According to DFT-HSE06, the (010) face of AgCu5 intermetallic (Cmmm) (d_slab = 10.9 Å) (remark: doubtful: it includes the strain energy of another functional's geometry) has an E_surf of 1.4 J/m². At the DFT-r2SCAN level, a cadmium-for-bismuth substitution (site 3 of 4) in bismuth tantalum oxide Bi4Ta2O11 (P-1) (1 out of 8) shows a total magnetic moment per cell of 1 μ_B and a maximum site-projected spin moment of 0.165 μ_B. At the rMS-RPBEl level, a neutral phosphorus vacancy defect in In3PAs2 (P-3m1) (24-atom simulation cell, with respect to the elemental phases) (remark: doubtful: it includes the strain energy of another functional's geometry) shows a formation energy of 0.2 eV. According to mTASK, a carbon-for-nitrogen substitution in PNO (P3_2) (x_C = 16.7%) has a total magnetic moment per cell of 0.995 μ_B and a maximum site-projected spin moment of 0.419 μ_B.